Computed values

| Compound | Symmetry | Theory | Remark | Calculated band-gap energy [eV] | lab value |
|---|---|---|---|---|---|
| Mg3Zn8GaTe12 | No. 1 | HSEsol | - | 1.3 | - |
| CaCu2O4 | No. 88 | HSEsol | - | 2.4 | - |
| LiAl4Sb4Br | Pmn21 | HSE06 | - | 1.8 | - |
| La8FeGa3V4O24 | No. 2 | HSE06 | - | 2.1 | - |
| Ti14C13Bi | No. 160 | PBEsol | - | 0.0 | - |
| Hf7TeO16 | No. 7 | r2SCAN | - | 3.6 | - |
| SbB5As4O20 | No. 82 | r2SCAN | - | 4.5 | - |
| Ge6Si6PoS23 | No. 1 | r²SCANh | - | 2.5 | - |
| BeSiO3 | No. 72 | HSE06 | - | 7.5 | - |
| CoAsP | Pbca | HSE06 | - | 1.2 | - |
| Dy2O3 | R-3m | HSE06 | 4f levels left out | 4.6 | Dy2O3 (Ia-3): band gap 4.9 eV |
| Na3CaOF3 | No. 221 | r2SCAN | - | 2.8 | - |
| MgAl2Se4 | No. 82 | r²SCAN+rVV10 | - | 3.3 | - |
| Be3GePN5 | No. 33 | HSE06 | - | 6.3 | - |
| LiCu3HfTe4 | P-43m | HSE06 | - | 2.3 | - |
| Gd16ScAl15O47 | No. 1 | HSE06 | - | 2.9 | - |
| Sm4(HO2)(SeO4)4(OH)3 | No. 1 | DD-r²SCANH | 4f levels left out | 6.5 | - |
| β-tantalum oxynitride | No. 14 | HSE06 | - | 3.1 | band gap 2.5 eV (approximate value) |
| InGaAl4Te6 | No. 8 | HSE06+D3 | - | 1.1 | - |
| HgBeTe2 | I-42d | HSE06 with spin-orbit coupling | - | 1.6 | - |
| MgTe2 | Pnnm | HSEsol | - | 1.4 | - |
| Cs2Ni5Co2O6(AsO4)2 | No. 2 | r²SCAN+U+rVV10 | - | 2.3 | - |
| Sc3BO6 | No. 62 | r²SCANh | - | 5.8 | - |
| half-Heusler TiPtGe | - | HSE06 | - | 1.6 | - |
| Cs2HgCd2Te4 | No. 72 | G0W0 with spin-orbit coupling | - | 2.3 | - |
| Cs6ICl5 | No. 123 | evGW0 | - | 6.6 | - |
| Na2Zn5S6 | No. 115 | HSE06 | - | 3.2 | - |
| Na6Zn3(AsO4)4 | No. 220 | HSE06 | - | 5.0 | - |
| BaSrO2 | No. 166 | HSE06 | - | 4.0 | - |
| Ba6ScAl4IrO15 | No. 7 | r2SCAN | - | 1.6 | - |
| GeSi17C18 | Cm | HSE06+D3 | - | 3.2 | - |
| MgNi2(BO3)2 | No. 58 | r²SCAN+U | - | 4.0 | - |